DFT results

crystal, system, theory, remark, "log10 of the reaction probability per collision (100 °C, high-pressure limit)", "log10 of the reaction probability per collision (200 °C, high-pressure limit)", "log10 of the reaction probability per collision (300 °C, high-pressure limit)", "log10 of the reaction probability per collision (400 °C, high-pressure limit)"
gas-phase reaction Mo(MeCp)(CO)(NO) + Si(OH)(NH2)3 → MoH(OSi(NH2)3)(MeCp)(CO)(NO), second reactant: a molecular model of a silanol on nitride; surface modeled: silicon nitride, transition-state theory with Eckart tunneling on ωB97M-V//ωB97X-D3(BJ), "not checked against measurements; overstated, as the saddle lies below the reactants", -4.8, -5.3, -5.6, -5.8
vapor-phase conversion of RhCl(PF3)2 and Zn(C2H5)2 into Rh(C2H5)(PF3)2 and Zn(C2H5)Cl by exchange of ligands, -, transition-state theory with Eckart tunneling on ωB97M-V//ωB97X-D3(BJ), "not checked against measurements; overstated, as the saddle lies below the reactants", 0.0, -0.2, -1.2, -2.1